DFT results

crystal, system, method, remark, result
amorphous SiO2 with 4.1 OH groups/nm², "C atom (in C8H20HfO4; bonded to 3 H and C; C-C 1.51 Å) of reacted Hf(OEt)4 (split into C6H15HfO3 (on O) and C2H5O (on Si)), coverage 0.34 per nm²", r²SCAN ΔSCF on r²SCAN+rVV10 geometries, "not checked against measurements; one small patch, and a learned potential made the glass; the surface is metastable, as it has a lower form; other products may be lower", core-level C 1s binding-energy shift (relative to C bonded to 3 H and C in gaseous Hf(OEt)4) 0.41 eV; initial-state part of the C 1s shift (relative to C bonded to 3 H and C in gaseous Hf(OEt)4) 1.05 eV; final-state (screening) part of the C 1s shift (relative to C bonded to 3 H and C in gaseous Hf(OEt)4) -0.64 eV
"hydroxylated monoclinic HfO2(-111) surface (2.3 terminal OH/nm², 2.3 bridging OH/nm²)", "C atom (in C3H9Si; bonded to 3 H and Si; one of 3 alike) of the adsorbed product of the step O-H* + SiMe3(NMe2) → O-SiMe3* + HNMe2, coverage 0.76 per nm²", PBEsol ΔSCF on r²SCAN+rVV10 geometries, not checked against measurements; the product may have lower forms, C 1s CLS (reference: C bonded to 3 H and 1 Si in gaseous TMSDMA) -0.48 eV
H-capped Si(110) with H bonded 1:1 to the top-layer Si atoms, "C atom (in CHF2; bonded to H and 2 F, and to Si of the surface) of reacted CF2 (turned into CHF2 (with H from the slab, on Si)), coverage 0.80 per nm²", PBEsol ΔSCF on r²SCAN+rVV10 geometries, not checked against measurements; other products may be lower, C 1s chemical shift referenced to the carbon atom bonded to 2 F in the free CF2 molecule -5.28 eV
pristine TiN (100) facet, "C atom (bonded to H and 2 C; one of 5 alike) of intact adsorbed aniline, coverage 0.86 per nm²", RPBE ΔSCF on r²SCAN+rVV10 geometries, not checked against measurements, "C 1s binding energy plus the adsorbate-free surface's work function, relative to the binding energy of C bonded to H and 2 C in aniline vapor with heavy neighbors 1.39 and 1.40 Å away -2.06 eV"
4H-SiC with SiO2 films on its polar faces (model 2), C atom (bonded to 4 Si at 1.89 to 1.94 Å; 1.9 Å from the defect's centre; 1.3 Å into the 4H-SiC from the interface at the Si face (0001) of 4H-SiC) at a Si dangling bond (backed by three C) (charge 0; spin moment 1 μB; 0.8 Å into the 4H-SiC from the interface at the Si face (0001) of 4H-SiC) in a stack, r²SCAN ΔSCF on HSE06 geometries, atoms' shifts narrowly missed their lab check; one small model of the interface; the mean of any spin-split line, C 1s BE shift (reference: mean peak position inside defect-free 4H-SiC) 0.26 eV
"Ru(0001), with a quarter layer of O in hcp hollows (2×2)", "C atom (bonded to 2 H and 2 C; one of 2 alike) of intact adsorbed BuOH, coverage 0.99 per nm²", r²SCAN ΔSCF on r²SCAN+rVV10 geometries, not checked against measurements; the hole is probably overscreened in this small cell, "core-level C 1s binding-energy shift (relative to C bonded to 2 H and 2 C in gaseous BuOH, 1.52 and 1.52 Å from its heavy neighbours, after adding the adsorbate-free surface's work function) -0.58 eV; final-state (screening) part of the C 1s shift (relative to C bonded to 2 H and 2 C in gaseous BuOH, 1.52 and 1.52 Å from its heavy neighbours, after adding the adsorbate-free surface's work function) -1.50 eV"
clean C54-TiSi2(001) slab, "C atom (in C2H6In; bonded to 3 H and In, and to Ti of the surface) of reacted InMe3 (split into C2H6In (on Si and Ti) and CH3 (on Si)), coverage 0.64 per nm²", RPBE ΔSCF on r²SCAN+rVV10 geometries, "not checked against measurements; the thin slab distorts; the surface is metastable, as it has a lower form; other products may be lower", "C 1s core-level shift (CLS) referenced to C with 3 H and one In as bonded neighbors in the free TMIn molecule, corrected by adding the work function of the adsorbate-free surface -1.71 eV"
amorphous Al2O3 with 7.2 OH per nm², "C atom (bonded to 3 H and C; 0.8 Å above the adsorbate-free surface's top heavy atom) of intact adsorbed acetylacetone (enol), coverage 0.90 per nm²", HSE06 ΔSCF on r²SCAN+rVV10 geometries, "not checked against measurements; one small patch, and a learned potential made the glass; the surface is metastable, as it has a lower form", "C 1s BE shift from Hacac vapor (reference atom: C bonded to 3 H and C, heavy-neighbor distance 1.50 Å) 0.11 eV"
bare Mo(110) surface, "C atom (bonded to 2 H, O and C) of intact adsorbed BuOH, coverage 0.89 per nm²", RPBE ΔSCF on r²SCAN+rVV10 geometries, not checked against measurements, "core-level C 1s binding-energy shift (relative to C bonded to 2 H, O and C in gaseous BuOH, after adding the adsorbate-free surface's work function) -0.84 eV"
"4H-SiC(0001), with one OH on each top Si atom", "C atom (in C6H18HfN3; bonded to 3 H and N; one of 6 alike) of the adsorbed product of the step O-H* + Hf(NMe2)4 → O-Hf(NMe2)3* + HNMe2, coverage 1.02 per nm²", PBEsol ΔSCF on r²SCAN+rVV10 geometries, not checked against measurements; an idealized termination; the product may have lower forms, C 1s binding energy shift relative to C bonded to 3 H and one N in gas-phase TDMAH -0.98 eV
amorphous InGaZnO4 with 6.9 OH groups/nm², "C atom (bonded to 2 O and C) of intact adsorbed acetic acid, coverage 0.86 per nm²", r²SCAN ΔSCF on r²SCAN+rVV10 geometries, "not checked against measurements; one small patch, and a learned potential made the glass; the surface is metastable, as it has a lower form; less sure, as electrons probably drifted into a level that the hole pulls down", C 1s binding energy minus that of C bonded to 2 O and C in gaseous AcOH -1.12 eV; core-hole screening contribution to the C 1s binding energy shift with respect to C bound to 2 O and another C in gaseous AcOH -1.90 eV
bare β-Ga2O3(010), "C atom (in C2H5S; bonded to 2 H, C and S) of reacted EtSH (split into C2H5S (on Ga) and H (on O)), coverage 0.73 per nm²", PBEsol ΔSCF on r²SCAN+rVV10 geometries, "not checked against measurements; the surface is metastable, as it has a lower form; other products may be lower", "core-level C 1s binding-energy shift (relative to C bonded to 2 H, C and S in gaseous EtSH) -0.61 eV"
bare GaN(10-10), "C atom (in C4H12NSi; bonded to 3 H and N; one of 2 alike) of reacted SiMe3(NMe2) (split into C4H12NSi (on Ga and N) and CH3 (on Ga)), coverage 1.01 per nm²", HSE06 ΔSCF on r²SCAN+rVV10 geometries, not checked against measurements; other products may be lower, C 1s CLS (reference: C bonded to 3 H and 1 N in gaseous TMSDMA) 0.10 eV
OH-terminated m-ZrO2(-111) (4.5 bridging OH nm⁻²), "C atom (bonded to 2 C and N) of intact adsorbed aniline, coverage 0.75 per nm²", PBEsol ΔSCF on r²SCAN+rVV10 geometries, not checked against measurements; a bond of the surface opens, C 1s binding energy minus that of C attached to N and 2 C in gas-phase C₆H₅NH₂ -0.80 eV
β-Si3N4 (0001) facet functionalized with NH2 at 6.0/nm² and NH at 6.0/nm², "C atom (in CH3AlCl; bonded to 3 H and Al) of the adsorbed product of the step N-H* + AlMe2Cl → N-AlMeCl* + CH4, coverage 0.67 per nm²", PBEsol ΔSCF on r²SCAN+rVV10 geometries, not checked against measurements; the product may have lower forms, ΔEB(C 1s) relative to gaseous Me2AlCl (reference C bound to 3 H and Al) -2.56 eV
Ir(111) with one fcc-bound O atom per four top-layer Ir atoms (2×2 periodicity), "C atom (in C4H10Al; bonded to 2 H, C and Al) of reacted AlEt3 (split into C4H10Al (on Ir and O) and C2H5 (on O)), coverage 0.98 per nm²", r²SCAN ΔSCF on r²SCAN+rVV10 geometries, not checked against measurements; other products may be lower, "core-level C 1s binding-energy shift (relative to C bonded to 2 H, C and Al in gaseous AlEt3, after adding the adsorbate-free surface's work function) -0.61 eV; initial-state part of the C 1s shift (relative to C bonded to 2 H, C and Al in gaseous AlEt3, after adding the adsorbate-free surface's work function) 1.21 eV; final-state (screening) part of the C 1s shift (relative to C bonded to 2 H, C and Al in gaseous AlEt3, after adding the adsorbate-free surface's work function) -1.82 eV"
bare W(110) surface, "C atom (in C5MoO5; bonded to O and Mo; one of 3 alike) of reacted Mo(CO)6 (split into C5MoO5 (on W) and CO (on W)), coverage 0.88 per nm²", r²SCAN ΔSCF on r²SCAN+rVV10 geometries, not checked against measurements; other products may be lower, "C 1s core-level shift (work function of the adsorbate-free surface added) with respect to C bound to O and Mo in gaseous molybdenum hexacarbonyl -2.61 eV; initial-state part of the C 1s shift (relative to C bonded to O and Mo in gaseous hexacarbonylmolybdenum, after adding the adsorbate-free surface's work function) -0.02 eV; final-state (screening) part of the C 1s shift (relative to C bonded to O and Mo in gaseous hexacarbonylmolybdenum, after adding the adsorbate-free surface's work function) -2.59 eV"
pristine NiAl (110) facet, "C atom (bonded to 2 H, C and S) of intact adsorbed BuSH, coverage 1.08 per nm²", RPBE ΔSCF on r²SCAN+rVV10 geometries, not checked against measurements, "core-level C 1s binding-energy shift (relative to C bonded to 2 H, C and S in gaseous BuSH, after adding the adsorbate-free surface's work function) -1.38 eV"